DFT results

With BLYP, we obtain for ordered Sr0.5Ca0.5Br (R-3m, rhombohedral) (uniaxial [1-100] strain of -1.5%) (remark: without LO-TO splitting) a highest optical phonon frequency at Γ of 172 cm^-1.
With DFT-HSE06, we obtain for C49 ZrSi2 (9 GPa) (remark: without LO-TO splitting) a highest optical phonon frequency at Γ of 482 cm^-1.
With DFT-PBEsol, we obtain for CsZn4BiAs2 (P4/mmm) (+1% uniaxial strain along [001]) a mean atomic volume of 24.5 Å^3/atom.
With TM, we obtain for Ba2Sb (Fm-3m, cubic) a formation energy of -0.90 eV/atom.